formula	symmetry	case	theory	remark	result
ordered Hf0.6Ti0.4S2	-	substitutional Cl impurity at the S site (site 3 of 5) in a sheet, 1 in 20	DFT-r2SCAN	-	a 3.572 Å; unit cell dimension b 15.54 Å; vertical distance between the top and bottom atoms 2.982 Å; average distance from the dopant site to its 3 nearest neighbors 2.589 Å; ΔA_atom/A_atom 0.172 %
Sr3Pd3Si	P-1	neutral Sr vacancy (next to 6 Pd and 2 Si), 28-atom cell	DFT-HSE06	-	near-Fermi-level density of states (DOS, window half-width ≈ 0.4 eV) 0.353 states/eV per atom
Ag2Cu4O7F	P1	close pair	DFT-HSE06	doubtful: it includes the strain energy of another functional's geometry	energy change ΔE on forming the pair from isolated defects -0.227 eV
NbFe4Pt5	P4/mmm	-	DFT-r2SCAN	-	magnetic moment per atom 1.43 μ_B/atom
SnO	Pca2_1	-	DFT-HSE06	-	effective mass of electrons 0.47 mₑ
MgScCuZn	F-43m	(110) surface, 9.0 Å film	v2-sregTM	-	workfunction 3.83 eV
HgGa2Po4	I-42m	Al substituting for Ga, 1 in 10	PET-MAD-S 1.6 (machine-learned potential)	-	substitution energy -0.20 eV
YMn2Al5	I4/mmm	neutral antisite Y on the Al sublattice (12-fold site), 32-atom cell	r2SCAN+rVV10	-	near-Fermi-level density of states (DOS, window half-width ≈ 0.4 eV) 0.455 states/eV per atom; DOS spin polarization near E_F -23.51 %; highest spin magnetic moment among all atomic sites 3.429 μ_B
Nb4N5	I4/m	substitutional P impurity at the N site (4-fold site), 5% P	vdW-DF	-	near-Fermi-level density of states (DOS, window half-width ≈ 0.4 eV) 0.293 states/eV per atom
Sr2Cu3O5	Cmmm	-	r2SCAN+D3(BJ)-ATM	-	near-Fermi-level density of states (DOS, window half-width ≈ 0.4 eV) 0.252 states/eV per atom
Mo5Ge3C	P6_3/mcm	neutral missing Ge atom, 36-atom cell	DFT-r2SCAN	-	average outward breathing displacement of the defect's nearest neighbours -0.051 Å; maximum change in position of a host atom 0.124 Å
Y2Co2Zn	P4/mbm	Li substituting for Zn, 1 in 6	DFT-r2SCAN	doubtful: the cells may be in different spin or electronic states, so their differences needn't come from the stated change	substitution energy -0.94 eV
Sr2Cu2Zn	C2/m	Au substituting for Cu, 1 in 14	DFT-PBEsol	-	near-Fermi-level density of states (DOS, window half-width ≈ 0.4 eV) 0.548 states/eV per atom
AgCd2GaSe4(010)	Cm	8.4 Å film	DFT-r2SCAN	-	electron affinity (EA) 4.20 eV
ordered CdS0.25Se0.5Te0.25	R3m	-	MVS	-	computed maximum gap around the Fermi energy 1.211 eV; computed HOMO-LUMO energy gap ΔE_HL 1.211 eV
LiBa4Bi3O12	Im-3m	-	DFT-PBEsol	doubtful	hole eff. mass (directional harmonic avg.) 1.117 mₑ
CrIr5(10-10)	P-62m	8.1 Å film	DFT-r2SCAN	doubtful	workfunction 5.00 eV
CsCuSe(100)	Cmcm	10.9 Å film	r2SCAN+rVV10+SOC	-	IP 2.36 eV
A15 Mo3Ge	Pm-3n	substitutional Ta impurity at the Ge site, 1 in 8	DFT-PBEsol	-	substitution energy 1.19 eV
AgCu2GaS4	Pmn21	Zn substituting for Ga, 1 in 4	HSEsol	-	near-Fermi-level density of states (DOS, window half-width ≈ 0.4 eV) 0.526 states/eV per atom
PbBrI	Pnma	substitutional In impurity at the Pb site, 1 in 8	DFT (LDA)	doubtful: the moment doesn't fit the electron count, so bands are partly filled on this k-mesh	total spin magnetic moment of the cell 0.818 μ_B; highest spin magnetic moment among all atomic sites 0.236 μ_B
Cu3Ti-type Cu3Sn(001)	-	9.6 Å film	r2SCAN+SOC	-	workfunction 4.44 eV
ordered ZrSe1.5Te0.5	C2/m	freestanding sheet, 2 layers	rVV10	-	workfunction 5.18 eV
VMo2(001)	C2/m	4.4 Å film	DFT-PBEsol	-	surface energy σ 3.09 J/m^2
KCd2Zn2As3(11-20)	R-3m	8.4 Å film	DFT-HSE06	-	computed min. direct gap 1.155 eV
Cd2MnSbO6	C2/m	Zn substituting for Cd, 1 in 8	DFT-PBEsol	not the ground state	total spin magnetic moment of the cell 16 μ_B; highest spin magnetic moment among all atomic sites 3.297 μ_B
Ti9Fe2Au16	C2/m	far pair	PET-OMat-S (machine-learned potential)	-	energy change ΔE on forming the pair from isolated defects 0.281 eV
Sc3Ir2Co	P-3m1	-	DFT-PBEsol	-	formation energy per atom -0.81 eV atom⁻¹
Co4InO8(001)	F-43m	12.2 Å film	DFT-PBEsol	-	computed energy gap 0.00 eV
Ba2PtGa(11-20)	R3m	9.0 Å film	DFT-PBEsol	-	workfunction 2.67 eV
NaRhS2(10-10)	P-3m1	9.3 Å film	WC	-	electron affinity (EA) 4.60 eV
Ti4C3Bi	P63/mmc	-	GFN1-xTB (tight binding)	-	elastic modulus C44 42.10 GPa; ν_VRH 0.336